With hybrid DFT (HSE06), we obtain for Mg4SSe3 in Cm a computed band-gap energy of 3.69 eV.

With DFT (PBEsol), we obtain for S5 Te1 Y4 in C2/m, #12 a Voigt–Reuss–Hill shear modulus of 23.17 GPa, a VRH Young's modulus of 57.65 GPa, a Poisson's ratio (Voigt–Reuss–Hill average) of 0.244, a polycrystalline longitudinal sound velocity of 4.126 km/s and a transverse wave speed c_T in a polycrystalline solid of 2.400 km/s.